Calculated properties

AcCl₆CsTl₂ (space group R3) was studied in r²SCAN+rVV10, where its electron effective mass m_n* (density of states) equals 3.4 m_e, its effective density of states at the conduction band edge at room temperature equals 1.6e+20 per cm³, its splitting between the lowest and second-lowest conduction bands equals 0.24 eV, its hole eff. mass equals 2.7 m_e, its m_dh* equals 2.5 m_e and its valence band effective density of states N_v at room temperature equals 9.7e+19 per cm³.
Within r²SCAN+rVV10, Ba₂H₂O (space group Ibam) is found to have an electron effective mass m_n* (density of states) of 0.66 m_e, an effective density of states at the conduction band edge at room temperature of 1.4e+19 per cm³, a splitting between the lowest and second-lowest conduction bands of 0.23 eV, a hole eff. mass of 3.5 m_e, a m_dh* of 6.3 m_e and a valence band effective density of states N_v at room temperature of 4e+20 per cm³.
Within r²SCAN, rubidium niobate (RbNbO₃) (space group P4mm) is found to have an electron effective mass m_n* (density of states) of 1.8 m_e, an effective density of states at the conduction band edge at room temperature of 6e+19 per cm³, a splitting between the lowest and second-lowest conduction bands of 2.42 eV, a hole eff. mass of 1.6 m_e, a m_dh* of 4.1 m_e and a valence band effective density of states N_v at room temperature of 2.1e+20 per cm³.
Within r²SCAN, Ag₂F₆Pt (space group P4₂/mnm) is found to have an electron effective mass m_n* (density of states) of 4.0 m_e, an effective density of states at the conduction band edge at room temperature of 2e+20 per cm³, a splitting between the lowest and second-lowest conduction bands of 0.00 eV, a hole eff. mass of 5.2 m_e, a m_dh* of 11 m_e and a valence band effective density of states N_v at room temperature of 9.5e+20 per cm³.
Na₃Np₂PuS₆ (space group C2/m) was studied in r²SCAN, where its electron effective mass m_n* (density of states) equals 6.1 m_e, its effective density of states at the conduction band edge at room temperature equals 3.8e+20 per cm³, its separation between the lowest conduction band and the next one of the same spin equals 0.04 eV, its energy distance to the bottom of the conduction band of opposite spin equals 0.81 eV, its hole eff. mass equals 1.9 m_e and its m_dh* equals 2.0 m_e.
Within r²SCAN, O₆PuRb₂Tl (space group I4/mmm) is found to have an electron effective mass m_n* (density of states) of 4.3 m_e, an effective density of states at the conduction band edge at room temperature of 2.3e+20 per cm³, a separation between the lowest conduction band and the next one of the same spin of 0.23 eV, a hole eff. mass of 2.9 m_e, a m_dh* of 6.1 m_e and a valence band effective density of states N_v at room temperature of 3.7e+20 per cm³.
AgZnF3 (space group R-3) was studied in r²SCAN, where its electron effective mass m_n* (density of states) equals 0.47 m_e, its effective density of states at the conduction band edge at room temperature equals 8.1e+18 per cm³, its hole eff. mass equals 5.3 m_e, its m_dh* equals 13 m_e, its valence band effective density of states N_v at room temperature equals 1.2e+21 per cm³ and its valence-band separation E_v1 − E_v2 equals 0.00 eV.
AgSc5Se8 (space group F-43m) was studied in r²SCAN+rVV10, where its electron effective mass m_n* (density of states) equals 1.3 m_e, its effective density of states at the conduction band edge at room temperature equals 3.6e+19 per cm³, its splitting between the lowest and second-lowest conduction bands equals 0.00 eV, its hole eff. mass equals 1.3 m_e, its m_dh* equals 3.6 m_e and its valence band effective density of states N_v at room temperature equals 1.7e+20 per cm³.
Within r²SCAN, AcFrO₂ (space group P6₃/mmc) is found to have an electron effective mass m_n* (density of states) of 0.34 m_e, an effective density of states at the conduction band edge at room temperature of 5.1e+18 per cm³, a splitting between the lowest and second-lowest conduction bands of 0.27 eV, a hole eff. mass of 3.0 m_e, a m_dh* of 9.5 m_e and a valence band effective density of states N_v at room temperature of 7.3e+20 per cm³.
Ca₃O₁₈Rh₂Se₆ (space group R-3c) was studied in r²SCAN, where its electron effective mass m_n* (density of states) equals 6.9 m_e, its effective density of states at the conduction band edge at room temperature equals 4.6e+20 per cm³, its splitting between the lowest and second-lowest conduction bands equals 0.00 eV, its hole eff. mass equals 6.2 m_e, its m_dh* equals 8.3 m_e and its valence band effective density of states N_v at room temperature equals 6e+20 per cm³.
Within r²SCAN, ZnSnP4O12 (space group C2/c) is found to have an electron effective mass m_n* (density of states) of 3.4 m_e, an effective density of states at the conduction band edge at room temperature of 1.6e+20 per cm³, a splitting between the lowest and second-lowest conduction bands of 0.31 eV, a hole eff. mass of 1.6 m_e, a m_dh* of 1.6 m_e and a valence band effective density of states N_v at room temperature of 4.9e+19 per cm³.
Within r²SCAN+rVV10, NbCl4 (space group C2/m) is found to have an electron effective mass m_n* (density of states) of 3.0 m_e, an effective density of states at the conduction band edge at room temperature of 1.3e+20 per cm³, a splitting between the lowest and second-lowest conduction bands of 0.36 eV, a m_dh* of 28 m_e, a valence band effective density of states N_v at room temperature of 3.7e+21 per cm³ and a valence-band separation E_v1 − E_v2 of 0.98 eV.
AgCl₃KLi (space group P2₁/m) was studied in r²SCAN+rVV10, where its electron effective mass m_n* (density of states) equals 0.57 m_e, its effective density of states at the conduction band edge at room temperature equals 1.1e+19 per cm³, its splitting between the lowest and second-lowest conduction bands equals 1.78 eV, its hole eff. mass equals 5.6 m_e, its m_dh* equals 10 m_e and its valence band effective density of states N_v at room temperature equals 8.1e+20 per cm³.
Within r²SCAN+rVV10, ClIO (space group P2₁/c) is found to have an electron effective mass m_n* (density of states) of 1.2 m_e, an effective density of states at the conduction band edge at room temperature of 3.4e+19 per cm³, a splitting between the lowest and second-lowest conduction bands of 0.01 eV, a hole eff. mass of 2.6 m_e, a m_dh* of 7.6 m_e and a valence band effective density of states N_v at room temperature of 5.3e+20 per cm³.
BO₃Sb (space group P2₁/c) was studied in r²SCAN+rVV10, where its electron effective mass m_n* (density of states) equals 1.0 m_e, its effective density of states at the conduction band edge at room temperature equals 2.5e+19 per cm³, its splitting between the lowest and second-lowest conduction bands equals 1.04 eV, its hole eff. mass equals 1.8 m_e, its m_dh* equals 1.9 m_e and its valence band effective density of states N_v at room temperature equals 6.7e+19 per cm³.
Within r²SCAN+U+rVV10, Cl₆NpTlV (space group P-31c) is found to have an electron effective mass m_n* (density of states) of 25 m_e, an effective density of states at the conduction band edge at room temperature of 3.2e+21 per cm³, a separation between the lowest conduction band and the next one of the same spin of 0.00 eV, a m_dh* of 17 m_e, a valence band effective density of states N_v at room temperature of 1.7e+21 per cm³ and a splitting between the top valence band and the next same-spin band of 0.00 eV.